DFT results

crystal & symmetry & functional & remark & result \\
\hline
MgCN2 & R-3m & DFT-PBEsol & without LO-TO splitting & top zone-centre optical mode 2145 cm-1 \\
RbGaBiH & P3m1, no. 156 & HISS+SOC & doubtful: the gap is so narrow that the bands may be crossed or inverted & calculated bandgap 0.1 eV \\